Computed values

Q: What does DFT (r2SCAN) give for a B–F defect pair (B_C–F_C) in 4H-carborundum in P6_3mc (lowest-energy configuration for each charge state) (remark: not checked against measurements)?
A: The lowest principal elastic dipole moment at charge 0 (positive sign: defect expands the lattice) is -2.1 eV, the middle principal value of the elastic dipole tensor Pij at q = 0 (positive = expands the crystal) is 14.7 eV and the largest principal value of the elastic dipole tensor in charge state 0 (positive for lattice expansion) is 26.3 eV.

Task: estimate the DFT (PBEsol) result for a S interstitial (S_i) in ferroelectric orthorhombic hafnium(IV) oxide (at the energy minimum of the migration path) (remark: a rival form or path lies close; not checked against measurements).
Answer: lowest principal value of the defect elastic dipole, q = +2, Fermi energy at the valence-band maximum (expansion positive) 5.0 eV, middle eigenvalue of the elastic dipole tensor, charge state +2, EF at the valence band maximum (positive for lattice expansion) 17.6 eV and largest eigenvalue of the defect force-dipole tensor at charge +2, with the Fermi level at the valence band edge (positive when the defect expands the lattice) 31.8 eV